Simulation summary

r2SCAN meta-GGA run on Cl2FrK (R-3m) finished: ΔHf = -2.18 eV/atom
DFT (PBEsol) run on O4Ra3S2Sr3 (P-1) finished: ΔHf = -2.29 eV/atom
r2SCAN meta-GGA run on Hf3LiAl2 (P4/mmm) finished: ΔHf = -0.12 eV/atom
RPA@r2SCAN run on AlAsSeSn (P3m1) finished: ΔHf = -0.47 eV/atom